We ran DFT-r2SCAN on Be6Ir5Li in Immm, No. 71 and found that its DOS(EF) (with SOC) is 0.34 per eV per atom and its cohesive energy with SOC is 5.22 eV per atom.
We ran r2SCAN+U on NiO2Te in R-3m, No. 166 and found that its DOS(EF) (with SOC) is 0.17 per eV per atom.
We ran r2SCAN+rVV10 on RhTe4V in P2/m, No. 10 and found that its DOS(EF) (with SOC) is 0.65 per eV per atom.
We ran DFT-r2SCAN on Pt2RhSi2Y in P-3m1, No. 164 and found that its DOS(EF) (with SOC) is 0.32 per eV per atom and its cohesive energy with SOC is 5.89 eV per atom.
When In4Pt13Sc6 in Im-3m, No. 229 is calculated with DFT-r2SCAN, the DOS(EF) (with SOC) is 0.53 per eV per atom.
We ran r2SCAN+U on MnTeO4 in Cmmm and found that its DOS(EF) (with SOC) is 0.14 per eV per atom.
We ran DFT-r2SCAN on Pt3Ta in P21/m, No. 11 and found that its DOS(EF) (with SOC) is 0.31 per eV per atom and its cohesive energy with SOC is 6.49 eV per atom.
When Eu6O12Re in R-3, No. 148 is calculated with DFT-r2SCAN, the DOS(EF) (with SOC) is 0.63 per eV per atom.
When Pd5SbSe in P4/mmm, No. 123 is calculated with DFT-r2SCAN, the DOS(EF) (with SOC) is 0.66 per eV per atom.
When Ho2Sb5 in P21/m, No. 11 is calculated with r2SCAN+rVV10, the DOS(EF) (with SOC) is 0.25 per eV per atom.
When AmLi3Te3 in R-3, No. 148 is calculated with r2SCAN+rVV10, the DOS(EF) (with SOC) is 0.62 per eV per atom.
When B6NbTa4 in Cmmm, No. 65 is calculated with DFT-r2SCAN, the DOS(EF) (with SOC) is 0.23 per eV per atom and the cohesive energy with SOC is 7.55 eV per atom.